Task: estimate the DD-r2SCANH result for a neutral tellurium-site vacancy (site 2 of 2) in Ba$_{4}$SeTe$_{3}$ [Cmmm] (32-atom host supercell).
Answer: total spin moment per cell 2 μ_B and largest on-site spin moment 0.047 μ_B